DFT results

| crystal | symmetry | system | method | E$_{vac}$ − E$_{VBM}$ [eV] |
|---|---|---|---|---|
| tetragonal Ba$_{3}$TiS$_{5}$ | I4/mcm | (100) facet, Ba-terminated, with 2 S beneath, from the bulk band edges | HSE06 hybrid DFT | 4.75 |
| monoclinic CaY$_{2}$Se$_{2}$S$_{2}$ | P2/m | (111) facet, S-terminated, with CaY$_{2}$Se$_{2}$ beneath, from the bulk band edges | HSE06 hybrid DFT | 5.76 |
| rhombohedral Sr$_{6}$ScGa(BO$_{3}$)$_{6}$ | R$\bar{3}$ | (31$\bar{4}$2) facet, terminated by SrO (out of Sr$_{2}$B$_{3}$O$_{4}$), with half a layer of O, half a layer of O, SrB$_{3}$O$_{3}$ (out of Sr$_{2}$B$_{3}$O$_{4}$) and SrO beneath, from the bulk band edges | HSE06 hybrid DFT | 6.74 |
| triclinic NiVO$_{3}$ | P$\bar{1}$ | (001) facet, Ni-terminated, with 3 O beneath, from the bulk band edges | HSE06 hybrid DFT | 5.36 |
| hexagonal HfS$_{2}$ | P6$_{3}$/mmc | (0001) facet, S-terminated, with Hf beneath, from the bulk band edges | HSE06 hybrid DFT | 6.97 |
| orthorhombic CaFe$_{5}$O$_{7}$ | Cmcm | (001) facet, Fe-terminated, with O beneath, from the bulk band edges | HSE06 hybrid DFT | 5.41 |
| tetragonal La$_{2}$NiO$_{4}$ | I4/mmm | (001) facet, O-terminated, with La beneath, from the bulk band edges | r2SCAN+U | 3.94 |
| Ag2S2O7 | P-1 | (001) surface, ending in half a plane of O over half a plane of O and S, from the bulk band edges | r2SCAN meta-GGA | 7.83 |